First-principles data

V_O near the a-Al₂O₃/a-SiO₂ interface, mixed Al/Si coordination (1 Al, 1 Si), 0.6 Å inside a-Al₂O₃ from interface 1 by HISS (remark: one site in one model; a lower structure may be missing; the same calculation in HSE06 missed its lab check) → defect level (+2/0) above E_V of a-Al₂O₃ 3.36 eV